Simulation summary

HSE06-D3(BJ)//r²SCAN+rVV10 with a ωB97M-V cluster correction gives the etch step (*O)3SiF + HF(g) + iPrOH(g) → (*O)2SiF2 + *OH + CH3(CH(CH3)(OH))(g) (HF breaking the Si-O back bond, with iPrOH as the proton's relay) on hydroxylated α-cristobalite SiO$_2$(101) (4.9 OH/nm², single silanols) (1.63 nm² slab model) (remark: not checked against measurements; a better way to the gas may need less) a desorption energy of the gas-phase product of 0.73 eV.